Relaxed structures from a DFT study of the reaction SiMe3(NMe2) → SiMe3* + NMe2* (dissociative adsorption) on bare Ir(111)

They can include metastable forms and reference structures, such as a clean host or a free molecule. Learned potentials proposed many of the starting structures, and made any amorphous part.

A slab (C5H15Ir64NSi), relaxed in r2SCAN+rVV10 with the first 32 atoms held:
86
Lattice="10.8437 0 0 -5.4218 9.3909 0 0 0 25" pbc="T T F"
Ir 0 1.565 6
Ir 2.711 1.565 6
Ir 5.422 1.565 6
Ir 8.133 1.565 6
Ir -1.355 3.913 6
Ir 1.355 3.913 6
Ir 4.066 3.913 6
Ir 6.777 3.913 6
Ir -2.711 6.261 6
Ir 0 6.261 6
Ir 2.711 6.261 6
Ir 5.422 6.261 6
Ir -4.066 8.608 6
Ir -1.355 8.608 6
Ir 1.355 8.608 6
Ir 4.066 8.608 6
Ir 1.355 0.783 8.213
Ir 4.066 0.783 8.213
Ir 6.777 0.783 8.213
Ir 9.488 0.783 8.213
Ir 0 3.13 8.213
Ir 2.711 3.13 8.213
Ir 5.422 3.13 8.213
Ir 8.133 3.13 8.213
Ir -1.356 5.478 8.213
Ir 1.355 5.478 8.213
Ir 4.066 5.478 8.213
Ir 6.777 5.478 8.213
Ir -2.711 7.826 8.213
Ir 0 7.826 8.213
Ir 2.711 7.826 8.213
Ir 5.422 7.826 8.213
Ir -0.002 0.003 10.388
Ir 2.707 0.001 10.386
Ir 5.42 0 10.388
Ir 8.131 0.001 10.386
Ir 6.776 2.349 10.388
Ir -1.354 2.35 10.388
Ir 1.353 2.363 10.416
Ir 4.06 2.352 10.389
Ir -2.709 4.697 10.389
Ir 0.012 4.689 10.424
Ir 2.697 4.691 10.417
Ir 5.418 4.698 10.386
Ir -1.355 7.04 10.389
Ir 1.354 7.041 10.389
Ir 4.064 7.044 10.388
Ir 6.776 7.044 10.38
Ir 2.727 1.549 12.554
Ir -0.016 1.55 12.559
Ir 5.428 1.562 12.567
Ir 8.128 1.56 12.566
Ir -1.367 3.906 12.566
Ir 4.088 3.908 12.555
Ir 6.777 3.913 12.565
Ir -2.719 6.265 12.563
Ir 0 6.272 12.565
Ir 2.716 6.283 12.56
Ir 5.427 6.263 12.564
Ir -4.066 8.603 12.564
Ir -1.356 8.609 12.564
Ir 1.356 8.614 12.566
Ir 4.068 8.607 12.571
Ir 1.358 3.912 12.755
H 2.489 1.888 14.938
H 3.675 3.916 14.926
H -1.903 3.978 14.926
H -0.416 6.687 14.91
N 1.56 3.793 15.053
H 0.733 1.833 15.171
H 2.867 5.469 15.203
C 1.642 2.364 15.452
C 2.849 4.409 15.459
C 0.136 6.404 15.816
H 1.106 6.905 15.781
H -1.334 2.63 15.912
C -1.393 3.718 15.862
Si 0.239 4.571 16.083
H 1.814 2.275 16.531
H 3.017 4.274 16.533
H -2.049 4.056 16.672
H -0.425 6.823 16.659
C 0.725 4.342 17.884
H 0.845 3.303 18.192
H 1.625 4.891 18.166
H -0.097 4.755 18.476

A slab (C5H15Ir64NSi), relaxed in r2SCAN+rVV10 with the first 32 atoms held:
86
Lattice="10.8437 0 0 -5.4218 9.3909 0 0 0 25" pbc="T T F"
Ir 0 1.565 6
Ir 2.711 1.565 6
Ir 5.422 1.565 6
Ir 8.133 1.565 6
Ir -1.355 3.913 6
Ir 1.355 3.913 6
Ir 4.066 3.913 6
Ir 6.777 3.913 6
Ir -2.711 6.261 6
Ir 0 6.261 6
Ir 2.711 6.261 6
Ir 5.422 6.261 6
Ir -4.066 8.608 6
Ir -1.355 8.608 6
Ir 1.355 8.608 6
Ir 4.066 8.608 6
Ir 1.355 0.783 8.213
Ir 4.066 0.783 8.213
Ir 6.777 0.783 8.213
Ir 9.488 0.783 8.213
Ir 0 3.13 8.213
Ir 2.711 3.13 8.213
Ir 5.422 3.13 8.213
Ir 8.133 3.13 8.213
Ir -1.356 5.478 8.213
Ir 1.355 5.478 8.213
Ir 4.066 5.478 8.213
Ir 6.777 5.478 8.213
Ir -2.711 7.826 8.213
Ir 0 7.826 8.213
Ir 2.711 7.826 8.213
Ir 5.422 7.826 8.213
Ir -0.002 0.003 10.388
Ir 2.706 0.003 10.384
Ir 5.42 0 10.388
Ir 8.132 0.001 10.387
Ir 6.776 2.349 10.388
Ir -1.354 2.35 10.388
Ir 1.352 2.364 10.418
Ir 4.061 2.351 10.389
Ir -2.709 4.696 10.389
Ir 0.011 4.69 10.423
Ir 2.696 4.691 10.417
Ir 5.418 4.698 10.385
Ir -1.355 7.041 10.389
Ir 1.354 7.041 10.388
Ir 4.064 7.043 10.388
Ir 6.775 7.045 10.38
Ir -0.017 1.549 12.56
Ir 2.728 1.549 12.554
Ir 5.428 1.561 12.567
Ir 8.129 1.561 12.566
Ir -1.365 3.906 12.565
Ir 4.088 3.907 12.555
Ir 6.778 3.913 12.564
Ir -2.718 6.265 12.562
Ir 0.001 6.271 12.565
Ir 2.716 6.283 12.559
Ir 5.427 6.263 12.564
Ir -4.066 8.604 12.564
Ir -1.356 8.608 12.563
Ir 1.356 8.614 12.565
Ir 4.069 8.606 12.571
Ir 1.36 3.91 12.755
H 2.482 1.884 14.939
H 3.676 3.911 14.923
H -1.893 3.982 14.916
H -0.434 6.691 14.924
N 1.561 3.792 15.053
H 0.726 1.836 15.173
H 2.873 5.465 15.205
C 1.638 2.364 15.454
C 2.852 4.405 15.458
H 1.111 6.907 15.749
C 0.142 6.409 15.813
H -1.338 2.639 15.919
C -1.392 3.727 15.859
Si 0.242 4.576 16.082
H 1.81 2.276 16.532
H 3.021 4.267 16.532
H -2.054 4.075 16.66
H -0.393 6.831 16.671
C 0.728 4.348 17.883
H 0.847 3.309 18.194
H 1.627 4.898 18.164
H -0.094 4.763 18.474

A slab (C5H15Ir64NSi), relaxed in r2SCAN+rVV10 with the first 32 atoms held:
86
Lattice="10.8437 0 0 -5.4218 9.3909 0 0 0 25" pbc="T T F"
Ir 0 1.565 6
Ir 2.711 1.565 6
Ir 5.422 1.565 6
Ir 8.133 1.565 6
Ir -1.356 3.913 6
Ir 1.356 3.913 6
Ir 4.066 3.913 6
Ir 6.777 3.913 6
Ir -2.711 6.261 6
Ir 0 6.261 6
Ir 2.711 6.261 6
Ir 5.422 6.261 6
Ir -4.066 8.608 6
Ir -1.356 8.608 6
Ir 1.356 8.608 6
Ir 4.066 8.608 6
Ir 1.356 0.783 8.214
Ir 4.066 0.783 8.214
Ir 6.777 0.783 8.214
Ir 9.488 0.783 8.214
Ir 0 3.13 8.214
Ir 2.711 3.13 8.214
Ir 5.422 3.13 8.214
Ir 8.133 3.13 8.214
Ir -1.356 5.478 8.214
Ir 1.356 5.478 8.214
Ir 4.066 5.478 8.214
Ir 6.777 5.478 8.214
Ir -2.711 7.826 8.214
Ir 0 7.826 8.214
Ir 2.711 7.826 8.214
Ir 5.422 7.826 8.214
Ir 0.002 0.003 10.388
Ir 2.708 0.016 10.418
Ir 5.416 0.004 10.389
Ir 8.132 0.001 10.389
Ir -1.353 2.349 10.39
Ir 1.366 2.342 10.423
Ir 4.051 2.343 10.418
Ir 6.773 2.35 10.385
Ir 0 4.693 10.389
Ir 2.709 4.693 10.388
Ir 5.419 4.696 10.388
Ir 8.13 4.697 10.381
Ir -4.068 7.046 10.388
Ir -1.36 7.046 10.385
Ir 1.354 7.044 10.389
Ir 4.066 7.044 10.387
Ir -0.01 1.559 12.566
Ir 5.444 1.559 12.555
Ir 8.133 1.565 12.564
Ir -1.363 3.917 12.562
Ir 1.356 3.924 12.566
Ir 4.072 3.935 12.56
Ir 6.782 3.915 12.564
Ir -2.71 6.256 12.564
Ir 0 6.26 12.564
Ir 2.712 6.266 12.566
Ir 5.425 6.259 12.571
Ir -4.083 8.593 12.56
Ir -1.34 8.592 12.555
Ir 1.362 8.604 12.567
Ir 4.062 8.604 12.566
Ir 2.715 1.563 12.754
H 5.033 1.591 14.93
H -0.566 1.688 14.922
H 0.989 4.346 14.924
H -1.559 8.941 14.928
N 2.92 1.447 15.055
H 4.209 3.138 15.187
H -3.309 8.87 15.195
C 3.022 0.021 15.457
C 4.201 2.081 15.456
H 0.008 0.281 15.821
C -0.046 1.371 15.835
C 1.5 4.046 15.848
H 2.47 4.545 15.864
Si 1.59 2.208 16.086
H 4.37 1.962 16.532
H -2.206 9.329 16.532
H -0.691 1.663 16.672
H 0.902 4.45 16.673
C 2.051 1.932 17.887
H 2.086 0.882 18.18
H 2.987 2.406 18.186
H 1.258 2.399 18.479

A slab (C5H15Ir64NSi), relaxed in r2SCAN+rVV10 with the first 32 atoms held:
86
Lattice="10.8437 0 0 -5.4218 9.3909 0 0 0 25" pbc="T T F"
Ir 0 1.565 6
Ir 2.711 1.565 6
Ir 5.422 1.565 6
Ir 8.133 1.565 6
Ir -1.355 3.913 6
Ir 1.355 3.913 6
Ir 4.066 3.913 6
Ir 6.777 3.913 6
Ir -2.711 6.261 6
Ir 0 6.261 6
Ir 2.711 6.261 6
Ir 5.422 6.261 6
Ir -4.066 8.608 6
Ir -1.355 8.608 6
Ir 1.355 8.608 6
Ir 4.066 8.608 6
Ir 1.355 0.783 8.213
Ir 4.066 0.783 8.213
Ir 6.777 0.783 8.213
Ir 9.488 0.783 8.213
Ir 0 3.13 8.213
Ir 2.711 3.13 8.213
Ir 5.422 3.13 8.213
Ir 8.133 3.13 8.213
Ir -1.356 5.478 8.213
Ir 1.355 5.478 8.213
Ir 4.066 5.478 8.213
Ir 6.777 5.478 8.213
Ir -2.711 7.826 8.213
Ir 0 7.826 8.213
Ir 2.711 7.826 8.213
Ir 5.422 7.826 8.213
Ir -0.004 0.012 10.392
Ir 2.707 0.006 10.382
Ir 5.417 0.002 10.384
Ir 8.131 0.011 10.39
Ir -1.355 2.361 10.4
Ir 1.349 2.361 10.396
Ir 4.064 2.358 10.391
Ir 6.777 2.353 10.389
Ir -2.707 4.688 10.403
Ir 0.013 4.673 10.448
Ir 2.705 4.692 10.392
Ir 5.404 4.682 10.427
Ir -1.356 7.026 10.381
Ir 1.345 7.036 10.39
Ir 4.063 7.046 10.382
Ir 6.778 7.03 10.384
Ir 2.711 1.498 12.531
Ir 2.711 6.329 12.536
Ir -0.006 1.559 12.567
Ir 5.428 1.556 12.563
Ir 8.125 1.553 12.566
Ir 6.754 3.907 12.568
Ir -2.716 6.275 12.563
Ir -0.006 6.273 12.567
Ir 5.427 6.272 12.562
Ir -4.071 8.594 12.564
Ir -1.353 8.596 12.56
Ir 1.342 8.621 12.565
Ir 4.078 8.622 12.566
Ir -1.378 3.907 12.694
Ir 1.399 3.928 12.703
Ir 4.043 3.929 12.676
N 2.779 3.901 14.363
H 2.698 1.782 14.682
H 2.719 6.016 14.714
Si -1.669 3.922 15.088
C 2.869 2.722 15.236
C 2.858 5.067 15.257
H 6.851 3.015 15.442
H 6.831 4.789 15.422
H 0.079 5.704 15.433
H 0.107 2.175 15.45
H 9.337 1.511 15.647
H -1.546 6.339 15.636
H 3.865 2.668 15.685
C 7.401 3.911 15.741
H 3.842 5.098 15.736
C -0.908 5.474 15.842
C -0.885 2.387 15.854
H 2.109 2.781 16.021
H 2.075 5.002 16.018
H 7.451 3.925 16.837
H -0.805 2.501 16.942
H -0.821 5.366 16.93

A slab (C5H15Ir64NSi), relaxed in r2SCAN+rVV10 with the first 32 atoms held:
86
Lattice="10.8437 0 0 -5.4218 9.3909 0 0 0 25" pbc="T T F"
Ir 0 1.565 6
Ir 2.711 1.565 6
Ir 5.422 1.565 6
Ir 8.133 1.565 6
Ir -1.355 3.913 6
Ir 1.355 3.913 6
Ir 4.066 3.913 6
Ir 6.777 3.913 6
Ir -2.711 6.261 6
Ir 0 6.261 6
Ir 2.711 6.261 6
Ir 5.422 6.261 6
Ir -4.066 8.608 6
Ir -1.355 8.608 6
Ir 1.355 8.608 6
Ir 4.066 8.608 6
Ir 1.355 0.783 8.213
Ir 4.066 0.783 8.213
Ir 6.777 0.783 8.213
Ir 9.488 0.783 8.213
Ir 0 3.13 8.213
Ir 2.711 3.13 8.213
Ir 5.422 3.13 8.213
Ir 8.133 3.13 8.213
Ir -1.356 5.478 8.213
Ir 1.355 5.478 8.213
Ir 4.066 5.478 8.213
Ir 6.777 5.478 8.213
Ir -2.711 7.826 8.213
Ir 0 7.826 8.213
Ir 2.711 7.826 8.213
Ir 5.422 7.826 8.213
Ir -0.002 0.003 10.388
Ir 2.707 0.002 10.385
Ir 5.42 0 10.388
Ir 8.132 0.001 10.386
Ir 6.776 2.349 10.388
Ir -1.354 2.351 10.388
Ir 1.352 2.363 10.417
Ir 4.06 2.351 10.389
Ir -2.709 4.697 10.389
Ir 0.011 4.689 10.423
Ir 2.696 4.691 10.418
Ir 5.418 4.698 10.385
Ir -1.355 7.04 10.389
Ir 1.354 7.041 10.388
Ir 4.064 7.043 10.388
Ir 6.775 7.044 10.38
Ir -0.017 1.55 12.56
Ir 2.727 1.549 12.554
Ir 5.428 1.562 12.567
Ir 8.128 1.56 12.566
Ir -1.366 3.906 12.566
Ir 4.088 3.908 12.555
Ir 6.777 3.913 12.564
Ir -2.718 6.265 12.562
Ir 0 6.272 12.565
Ir 2.717 6.283 12.56
Ir 5.427 6.263 12.564
Ir -4.066 8.604 12.564
Ir -1.356 8.608 12.563
Ir 1.357 8.614 12.565
Ir 4.069 8.607 12.571
Ir 1.359 3.911 12.755
H 2.486 1.885 14.935
H 3.677 3.912 14.93
H -1.901 4.003 14.912
H -0.367 6.695 14.904
N 1.562 3.792 15.055
H 0.732 1.833 15.181
H 2.871 5.467 15.198
C 1.644 2.364 15.455
C 2.851 4.409 15.459
C -1.397 3.731 15.849
C 0.152 6.405 15.826
H 1.124 6.901 15.826
H -1.348 2.642 15.89
Si 0.241 4.57 16.084
H 1.823 2.276 16.533
H 3.017 4.279 16.534
H -2.055 4.068 16.658
H -0.437 6.821 16.651
C 0.711 4.32 17.887
H 0.787 3.276 18.19
H 1.629 4.833 18.178
H -0.099 4.762 18.475

A slab (C5H15Ir64NSi), relaxed in r2SCAN+rVV10 with the first 32 atoms held:
86
Lattice="10.8437 0 0 -5.4218 9.3909 0 0 0 25" pbc="T T F"
Ir 0 1.565 6
Ir 2.711 1.565 6
Ir 5.422 1.565 6
Ir 8.133 1.565 6
Ir -1.355 3.913 6
Ir 1.355 3.913 6
Ir 4.066 3.913 6
Ir 6.777 3.913 6
Ir -2.711 6.261 6
Ir 0 6.261 6
Ir 2.711 6.261 6
Ir 5.422 6.261 6
Ir -4.066 8.608 6
Ir -1.355 8.608 6
Ir 1.355 8.608 6
Ir 4.066 8.608 6
Ir 1.355 0.783 8.213
Ir 4.066 0.783 8.213
Ir 6.777 0.783 8.213
Ir 9.488 0.783 8.213
Ir 0 3.13 8.213
Ir 2.711 3.13 8.213
Ir 5.422 3.13 8.213
Ir 8.133 3.13 8.213
Ir -1.356 5.478 8.213
Ir 1.355 5.478 8.213
Ir 4.066 5.478 8.213
Ir 6.777 5.478 8.213
Ir -2.711 7.826 8.213
Ir 0 7.826 8.213
Ir 2.711 7.826 8.213
Ir 5.422 7.826 8.213
Ir -0.001 0.006 10.39
Ir 2.707 0.006 10.389
Ir 5.419 0.002 10.389
Ir 8.131 0.002 10.388
Ir -1.355 2.352 10.388
Ir 1.352 2.363 10.423
Ir 4.062 2.352 10.387
Ir 6.774 2.351 10.386
Ir -2.711 4.698 10.388
Ir 0.01 4.689 10.418
Ir 2.696 4.688 10.418
Ir 5.419 4.698 10.387
Ir -4.069 7.046 10.381
Ir -1.357 7.043 10.387
Ir 1.353 7.04 10.388
Ir 4.064 7.042 10.383
Ir -0.009 1.558 12.565
Ir 2.723 1.558 12.566
Ir 5.429 1.563 12.566
Ir 8.126 1.562 12.563
Ir -1.375 3.908 12.561
Ir 4.089 3.906 12.558
Ir 6.78 3.915 12.569
Ir -2.714 6.264 12.565
Ir -0.005 6.279 12.555
Ir 2.719 6.283 12.553
Ir 5.426 6.263 12.563
Ir -4.065 8.6 12.563
Ir -1.356 8.609 12.566
Ir 1.356 8.613 12.567
Ir 4.066 8.606 12.563
Ir 1.357 3.913 12.757
H -0.23 0.992 14.877
H 3.085 1.376 14.922
H 0.343 5.988 14.91
H 2.703 5.795 14.975
N 1.377 4.14 15.059
H 3.503 4.222 15.138
H -0.696 4.592 15.256
C 2.641 4.811 15.457
C 0.272 5.044 15.471
H -1.194 2.274 15.618
C -0.305 1.654 15.75
C 2.792 1.61 15.954
Si 1.241 2.618 16.094
H 2.626 0.649 16.449
H 3.647 2.093 16.431
H 2.674 4.961 16.543
H 0.351 5.284 16.536
H -0.477 1 16.613
C 1.09 3.164 17.886
H 0.113 3.595 18.111
H 1.861 3.858 18.225
H 1.188 2.259 18.494

A slab (C5H15Ir64NSi), relaxed in r2SCAN+rVV10 with the first 32 atoms held:
86
Lattice="10.8437 0 0 -5.4218 9.3909 0 0 0 25" pbc="T T F"
Ir 0 1.565 6
Ir 2.711 1.565 6
Ir 5.422 1.565 6
Ir 8.133 1.565 6
Ir -1.355 3.913 6
Ir 1.355 3.913 6
Ir 4.066 3.913 6
Ir 6.777 3.913 6
Ir -2.711 6.261 6
Ir 0 6.261 6
Ir 2.711 6.261 6
Ir 5.422 6.261 6
Ir -4.066 8.608 6
Ir -1.355 8.608 6
Ir 1.355 8.608 6
Ir 4.066 8.608 6
Ir 1.355 0.783 8.213
Ir 4.066 0.783 8.213
Ir 6.777 0.783 8.213
Ir 9.488 0.783 8.213
Ir 0 3.13 8.213
Ir 2.711 3.13 8.213
Ir 5.422 3.13 8.213
Ir 8.133 3.13 8.213
Ir -1.356 5.478 8.213
Ir 1.355 5.478 8.213
Ir 4.066 5.478 8.213
Ir 6.777 5.478 8.213
Ir -2.711 7.826 8.213
Ir 0 7.826 8.213
Ir 2.711 7.826 8.213
Ir 5.422 7.826 8.213
Ir -0.001 0.004 10.386
Ir 2.707 0.003 10.387
Ir 5.418 0 10.387
Ir 8.131 0 10.387
Ir 4.062 2.35 10.387
Ir 6.774 2.35 10.387
Ir -1.357 2.351 10.385
Ir 1.353 2.362 10.412
Ir -2.71 4.697 10.388
Ir 0.011 4.688 10.421
Ir 2.695 4.688 10.421
Ir 5.416 4.696 10.387
Ir -1.356 7.04 10.388
Ir 1.353 7.039 10.392
Ir 4.062 7.041 10.387
Ir 6.774 7.044 10.383
Ir -0.013 1.547 12.552
Ir 2.723 1.547 12.554
Ir 5.427 1.562 12.564
Ir 8.127 1.562 12.564
Ir -1.375 3.914 12.559
Ir 4.084 3.913 12.56
Ir 6.777 3.912 12.57
Ir -2.717 6.26 12.564
Ir -0.003 6.27 12.567
Ir 2.715 6.272 12.563
Ir 5.431 6.261 12.564
Ir -4.067 8.601 12.566
Ir -1.355 8.608 12.564
Ir 1.355 8.618 12.565
Ir 4.068 8.609 12.564
Ir 1.357 3.906 12.761
H 0.125 1.932 14.931
H 2.483 1.876 14.917
H -0.193 6.78 14.939
H 2.892 6.821 14.902
N 1.346 3.664 15.049
H 3.444 3.334 15.216
H -0.771 3.443 15.165
C 0.133 2.903 15.447
C 2.507 2.833 15.459
H 3.84 5.579 15.724
C 2.934 6.183 15.794
H -1.081 5.622 15.931
C -0.16 6.205 15.872
Si 1.386 5.199 16.078
H 2.459 2.612 16.531
H 0.139 2.708 16.525
H 3.048 6.861 16.648
H -0.176 6.94 16.685
C 1.44 4.661 17.878
H 0.595 4.047 18.194
H 2.363 4.145 18.15
H 1.404 5.579 18.473

A slab (C5H15Ir64NSi), relaxed in r2SCAN+rVV10 with the first 32 atoms held:
86
Lattice="10.8437 0 0 -5.4218 9.3909 0 0 0 25" pbc="T T F"
Ir 0 1.565 6
Ir 2.711 1.565 6
Ir 5.422 1.565 6
Ir 8.133 1.565 6
Ir -1.356 3.913 6
Ir 1.356 3.913 6
Ir 4.066 3.913 6
Ir 6.777 3.913 6
Ir -2.711 6.261 6
Ir 0 6.261 6
Ir 2.711 6.261 6
Ir 5.422 6.261 6
Ir -4.066 8.608 6
Ir -1.356 8.608 6
Ir 1.356 8.608 6
Ir 4.066 8.608 6
Ir 1.356 0.783 8.214
Ir 4.066 0.783 8.214
Ir 6.777 0.783 8.214
Ir 9.488 0.783 8.214
Ir 0 3.13 8.214
Ir 2.711 3.13 8.214
Ir 5.422 3.13 8.214
Ir 8.133 3.13 8.214
Ir -1.356 5.478 8.214
Ir 1.356 5.478 8.214
Ir 4.066 5.478 8.214
Ir 6.777 5.478 8.214
Ir -2.711 7.826 8.214
Ir 0 7.826 8.214
Ir 2.711 7.826 8.214
Ir 5.422 7.826 8.214
Ir -0.001 0.003 10.385
Ir 2.707 0.002 10.388
Ir 5.418 0.001 10.387
Ir 8.13 0 10.389
Ir 4.06 2.35 10.388
Ir 6.773 2.349 10.389
Ir -1.354 2.352 10.389
Ir 1.354 2.363 10.418
Ir -2.711 4.698 10.385
Ir 0.011 4.691 10.418
Ir 2.696 4.69 10.424
Ir 5.415 4.696 10.389
Ir -1.358 7.043 10.388
Ir 1.352 7.041 10.388
Ir 4.06 7.041 10.39
Ir 6.774 7.045 10.38
Ir -0.016 1.549 12.554
Ir 2.727 1.55 12.56
Ir 5.427 1.561 12.566
Ir 8.127 1.562 12.568
Ir -1.377 3.908 12.554
Ir 4.077 3.906 12.567
Ir 6.777 3.913 12.564
Ir -2.715 6.262 12.564
Ir -0.005 6.283 12.56
Ir 2.711 6.272 12.565
Ir 5.43 6.265 12.562
Ir -4.067 8.603 12.564
Ir -1.358 8.607 12.57
Ir 1.355 8.614 12.566
Ir 4.067 8.608 12.565
Ir 1.355 3.911 12.756
H 0.215 1.89 14.929
H -0.967 3.923 14.927
H 4.628 4.03 14.923
H 3.096 6.693 14.919
N 1.148 3.792 15.053
H 1.966 1.829 15.187
H -0.153 5.475 15.191
C 1.055 2.365 15.455
C -0.139 4.417 15.455
H 4.053 2.634 15.837
C 4.109 3.724 15.84
C 2.561 6.4 15.832
H 1.588 6.894 15.815
Si 2.473 4.563 16.083
H 0.868 2.281 16.531
H -0.306 4.292 16.53
H 4.756 4.023 16.673
H 3.133 6.817 16.669
C 2.006 4.301 17.884
H 1.952 3.254 18.183
H 1.078 4.793 18.179
H 2.806 4.757 18.475

A slab (C5H15Ir64NSi), relaxed in r2SCAN+rVV10 with the first 32 atoms held:
86
Lattice="10.8437 0 0 -5.4218 9.3909 0 0 0 25" pbc="T T F"
Ir 0 1.565 6
Ir 2.711 1.565 6
Ir 5.422 1.565 6
Ir 8.133 1.565 6
Ir -1.355 3.913 6
Ir 1.355 3.913 6
Ir 4.066 3.913 6
Ir 6.777 3.913 6
Ir -2.711 6.261 6
Ir 0 6.261 6
Ir 2.711 6.261 6
Ir 5.422 6.261 6
Ir -4.066 8.608 6
Ir -1.355 8.608 6
Ir 1.355 8.608 6
Ir 4.066 8.608 6
Ir 1.355 0.783 8.213
Ir 4.066 0.783 8.213
Ir 6.777 0.783 8.213
Ir 9.488 0.783 8.213
Ir 0 3.13 8.213
Ir 2.711 3.13 8.213
Ir 5.422 3.13 8.213
Ir 8.133 3.13 8.213
Ir -1.356 5.478 8.213
Ir 1.355 5.478 8.213
Ir 4.066 5.478 8.213
Ir 6.777 5.478 8.213
Ir -2.711 7.826 8.213
Ir 0 7.826 8.213
Ir 2.711 7.826 8.213
Ir 5.422 7.826 8.213
Ir -0.007 0.011 10.403
Ir 2.693 0.013 10.381
Ir 5.419 -0.001 10.384
Ir 8.135 0.002 10.389
Ir -1.346 2.345 10.401
Ir 4.053 2.348 10.389
Ir 6.783 2.347 10.388
Ir 1.34 2.375 10.448
Ir -2.705 4.691 10.392
Ir 0.005 4.688 10.396
Ir 2.702 4.695 10.393
Ir 5.42 4.695 10.381
Ir -1.356 7.042 10.382
Ir 1.361 7.039 10.392
Ir 4.041 7.039 10.428
Ir 6.762 7.055 10.382
Ir 4.127 3.878 12.538
Ir -0.059 6.293 12.53
Ir 5.427 1.547 12.565
Ir 2.719 1.554 12.567
Ir 8.118 1.566 12.566
Ir -1.364 3.912 12.566
Ir 6.795 3.915 12.565
Ir -2.727 6.264 12.563
Ir 5.433 6.259 12.561
Ir -4.057 8.596 12.564
Ir -1.365 8.616 12.56
Ir 1.349 8.619 12.563
Ir 4.049 8.591 12.569
Ir -0.017 1.548 12.694
Ir 1.39 3.941 12.705
Ir 2.714 6.231 12.677
N 2.056 5.151 14.363
H 3.858 4.045 14.716
H 0.185 6.154 14.678
Si -0.158 1.288 15.087
C 1.077 5.817 15.235
C 3.102 4.635 15.259
H 2.262 1.901 15.435
H -0.79 3.701 15.445
H 4.84 8.217 15.426
H 3.314 9.122 15.432
H 1.99 0.178 15.641
H 8.679 2.629 15.653
H 3.616 5.471 15.745
H 1.532 6.698 15.699
C 4.363 9.15 15.738
C 1.566 1.166 15.844
C -1.095 2.735 15.854
H 2.653 3.984 16.016
H 0.735 5.122 16.008
H 4.391 9.192 16.835
H 1.514 1.298 16.931
H -0.951 2.752 16.941

A slab (C5H15Ir64NSi), relaxed in r2SCAN+rVV10 with the first 32 atoms held:
86
Lattice="10.8437 0 0 -5.4218 9.3909 0 0 0 25" pbc="T T F"
Ir 0 1.565 6
Ir 2.711 1.565 6
Ir 5.422 1.565 6
Ir 8.133 1.565 6
Ir -1.355 3.913 6
Ir 1.355 3.913 6
Ir 4.066 3.913 6
Ir 6.777 3.913 6
Ir -2.711 6.261 6
Ir 0 6.261 6
Ir 2.711 6.261 6
Ir 5.422 6.261 6
Ir -4.066 8.608 6
Ir -1.355 8.608 6
Ir 1.355 8.608 6
Ir 4.066 8.608 6
Ir 1.355 0.783 8.213
Ir 4.066 0.783 8.213
Ir 6.777 0.783 8.213
Ir 9.488 0.783 8.213
Ir 0 3.13 8.213
Ir 2.711 3.13 8.213
Ir 5.422 3.13 8.213
Ir 8.133 3.13 8.213
Ir -1.356 5.478 8.213
Ir 1.355 5.478 8.213
Ir 4.066 5.478 8.213
Ir 6.777 5.478 8.213
Ir -2.711 7.826 8.213
Ir 0 7.826 8.213
Ir 2.711 7.826 8.213
Ir 5.422 7.826 8.213
Ir 0.008 0.006 10.39
Ir 2.712 0.001 10.392
Ir 8.123 0 10.391
Ir 4.057 2.346 10.391
Ir 6.77 2.344 10.391
Ir -1.354 2.352 10.388
Ir 1.359 2.372 10.425
Ir -2.704 4.703 10.391
Ir 0.022 4.689 10.427
Ir 2.706 4.695 10.406
Ir 5.418 4.699 10.387
Ir -4.062 7.049 10.385
Ir -1.356 7.047 10.391
Ir 1.346 7.041 10.39
Ir 4.065 7.043 10.387
Ir -0.011 9.387 10.394
Ir -0.018 1.54 12.56
Ir 2.723 1.561 12.565
Ir 5.429 1.571 12.565
Ir 8.132 1.565 12.567
Ir -1.386 3.91 12.56
Ir 4.088 3.904 12.562
Ir 6.776 3.916 12.568
Ir -2.724 6.257 12.565
Ir 0.003 6.275 12.565
Ir 2.716 6.284 12.559
Ir 5.419 6.259 12.565
Ir -4.074 8.599 12.565
Ir 1.364 8.611 12.566
Ir 4.068 8.606 12.568
Ir -1.355 8.608 12.689
Ir 1.336 3.903 12.768
N 1.344 3.906 14.7
Si -1.306 8.629 15.09
H 0.187 2.225 15.191
H -0.691 3.751 15.188
H 3.381 4.066 15.173
H 2.503 5.588 15.174
C 0.277 3.293 15.449
C 2.412 4.521 15.441
H 2.575 1.161 15.487
H 5.671 1.169 15.478
H -2.151 6.303 15.518
H -0.386 6.34 15.469
H -3.748 9.034 15.514
H 1.139 9.038 15.478
C 2.613 0.117 15.815
C 5.625 0.121 15.792
C -1.273 6.887 15.81
H 0.445 3.393 16.524
H 2.25 4.427 16.517
H 2.672 0.104 16.91
H 5.579 0.094 16.887
H -1.241 6.941 16.905
